Y-Rh compound YRh₅ (P6/mmm, hexagonal), (112̄1) slab by r²SCAN => surface energy 1.92 J/m2
copper gallium germanide (Cu₆GaGe) (P4/mmm, tetragonal), (111) slab by r²SCAN => surface energy 1.30 J/m2
Ni3SnN (Pm-3m), (210) surface, no spin by r²SCAN => surface energy 0.79 J/m2
hexagonal ZrO (P-62m), (11-20) surface by GGA-PBEsol => surface energy 1.74 J/m2
delafossite CuCoO₂ (011̄5) surface, NSP calculation by r²SCAN+U => surface energy 1.79 J/m2
Na3Co7O14 (Cm), (010) surface by r²SCAN+U+rVV10 => surface energy 1.87 J/m2
Sc-Os compound Sc₂Os (Pnma, orthorhombic), (112) slab by r²SCAN => surface energy 1.41 J/m2
copper zirconium oxide (CuZr₂O₅) (P2₁/c, monoclinic), (100) slab by r²SCAN+U+rVV10 => surface energy 0.47 J/m2